DFT results

We ran HSE06 hybrid DFT on Cl_{C}-N_{C} in 4H-silicon carbide (4H polytype, charge -1, spin 1/2, on the hexagonal site of C and the hexagonal site of C, about C1 symmetry, nucleus: Si with 4 C at 1.88 to 1.90 Å, 2.68 Å from the atom with the most spin) (remark: the isotropic part lacks core polarization) and found that its principal ²⁹Si hyperfine value (smallest in size) is -16.7 MHz, its principal ²⁹Si hyperfine value (middle in size) is -16.9 MHz and its principal ²⁹Si hyperfine value (largest in size) is -21.4 MHz.
When In_{Si}-Ni_{i} in diamond cubic silicon (charge 0, spin 1/2, about Cs symmetry, nucleus: Si with 4 Si at 2.36 Å, 5.89 Å from the atom with the most spin, mean of 2 alike) is calculated with HSE06 hybrid DFT (remark: the isotropic part lacks core polarization), the principal ²⁹Si hyperfine value (smallest in size) is -12.7 MHz, the principal ²⁹Si hyperfine value (middle in size) is -13.2 MHz and the principal ²⁹Si hyperfine value (largest in size) is -20.0 MHz.